Calculated properties

| crystal | space group | theory | elastic shear modulus [GPa] | E [GPa] | transverse contraction ratio | ρ_calc [g/cc] | bulk modulus B [GPa] | AU | expt. |
|---|---|---|---|---|---|---|---|---|---|
| Ba₄Te₃Se | Cmmm, No. 65 | r2SCAN+rVV10 | 19.7 | 49.5 | 0.26 | 5.07 | 34.1 | 1.4 | - |
| Cd₂K₂TeO₆ | C2/m, No. 12 | DFT-r2SCAN | 33.9 | 87.7 | 0.30 | 5.06 | 66.3 | 1.3 | - |
| Y3Rh2Ga4 | C2/m | DFT-r2SCAN | 38.2 | 101 | 0.32 | 6.99 | 87.6 | 0.87 | - |
| PaBiS₄ | C2/m, No. 12 | r2SCAN+rVV10 | 17.1 | 43.4 | 0.27 | 5.77 | 22.8 | 5.7 | - |
| Zn₂Sr₂P₃ | C2/m, No. 12 | DFT-r2SCAN | 43.2 | 105 | 0.22 | 4.30 | 61.5 | 0.14 | - |
| SnAu₂Pd₉ | P4/mmm, No. 123 | DFT-r2SCAN | 45.0 | 124 | 0.38 | 13 | 174 | 1.6 | - |
| Pt₃Fe | Cmmm, No. 65 | DFT-r2SCAN | 91.7 | 245 | 0.33 | 18.1 | 244 | 0.41 | Pt3Fe (isoferroplatinum, Pm-3m): density 18.42 g/cm³ (calculated from X-ray cell) |
| In₆Ir₄La | I4̄2m, No. 121 | DFT-r2SCAN | 37.2 | 101 | 0.36 | 11 | 121 | 0.14 | - |
| LaSbAs₂ | Cm, No. 8 | r2SCAN+rVV10 | 37.1 | 92.7 | 0.25 | 6.49 | 61.1 | 0.77 | - |
| La₂(C₃H₂O₆)₃·6H₂O | R32, No. 155 | r2SCAN+rVV10 | 12.5 | 33.8 | 0.35 | 2.28 | 36.5 | 1.8 | - |
| Ga₂PtPdSr | P4/nmm, No. 129 | DFT-r2SCAN | 23.1 | 64.2 | 0.39 | 8.86 | 98.7 | 1.3 | - |
| TaTi₂Mg₃N₆ | C2/m, No. 12 | DFT-r2SCAN | 168 | 403 | 0.20 | 6.00 | 220 | 0.21 | - |
| Y₂La₂Ge₂N | I4/mmm, No. 139 | DFT-r2SCAN | 48.4 | 121 | 0.25 | 5.86 | 79.0 | 0.57 | - |
| Al₂ZnMo | I4̄m2, No. 119 | DFT-r2SCAN | 112 | 269 | 0.20 | 6.17 | 152 | 0.38 | - |
| Pt₆Fe₅Ta | Cmmm, No. 65 | DFT-r2SCAN | 99.6 | 260 | 0.31 | 15.8 | 224 | 0.86 | - |
| In₃Mg₃Y₂ | Pmmm, No. 47 | DFT-r2SCAN | 37.7 | 92.1 | 0.22 | 5.12 | 54.9 | 0.70 | - |
| GaAu₂Sr₆ | Fmmm, No. 69 | r2SCAN+rVV10 | 14.3 | 35.9 | 0.26 | 5.10 | 24.1 | 0.40 | - |
| Cu₂Ni₃Y | P6/mmm, No. 191 | DFT-r2SCAN | 67.5 | 176 | 0.31 | 7.95 | 151 | 0.08 | - |
| LaIr2Al2 | I4/mmm | DFT-r2SCAN | 60.2 | 155 | 0.29 | 10 | 119 | 0.19 | - |
| maghrebite (MgAl₂(AsO₄)₂(OH)₂·8H₂O) | - | DFT-r2SCAN | 32.4 | 81.8 | 0.26 | 2.55 | 55.0 | 0.74 | density 2.46 g/cm³ (maghrebite, triclinic, X-ray density from cell) |
| FeB-type ThSi | - | DFT-r2SCAN | 36.8 | 98.2 | 0.33 | 8.86 | 97.5 | 3.1 | density 9.03 g/cm³ (B27, calculated from lattice constants, X-ray) |
| Zn₄Cu₂Y₃ | C2/m, No. 12 | DFT-r2SCAN | 28.2 | 75.2 | 0.33 | 6.24 | 68.7 | 0.72 | - |
| Pt₂MoGe₂Si | Pmc2₁, No. 26 | DFT-r2SCAN | 86.8 | 226 | 0.30 | 11.7 | 187 | 0.26 | - |
| GaNbF6 | R-3 | DFT-r2SCAN | 3.4 | 9.1 | 0.33 | 3.27 | 8.2 | 9.2 | - |